DFT results

formula & symmetry & theory & shear modulus [GPa] & Young's modulus [GPa] & experimental value \\
\hline
MnRhGa & P3m1, No. 156 & r2SCAN meta-GGA & 48 & 130 & - \\
SnPO3Cl3 & P-1, No. 2 & r2SCAN meta-GGA & 11 & 27 & - \\
LiBa4MnW2O12 & P3m1, No. 156 & r2SCAN+U & 50 & 127 & - \\
orthorhombic molybdenum hexafluoride & - & r2SCAN+U+rVV10 & 10 & 24 & - \\
Be4ZrN4 & I4/m & r2SCAN meta-GGA & 149 & 369 & - \\
CaGa2As2 & R-3m, No. 166 & r2SCAN+rVV10 & 45 & 109 & - \\
LiNbO3-type lithium osmate & - & r2SCAN meta-GGA & 101 & 253 & - \\
Fe2O3 & P4122 & r2SCAN+U & 68 & 180 & Fe2O3 (hematite, R-3c): shear modulus = 92.8 GPa (isotropic mean value for mineral), Young's modulus = 200 GPa (approximate) \\
Co2Ni & P-3m1 & r2SCAN meta-GGA & 72 & 194 & - \\
MnSi2B2O8 & P-1, No. 2 & r2SCAN+U & 77 & 196 & - \\
Mn3Co6Ge2P & Cmcm & r2SCAN meta-GGA & 97 & 250 & - \\
SrNi5 & P6/mmm, No. 191 & r2SCAN meta-GGA & 59 & 154 & - \\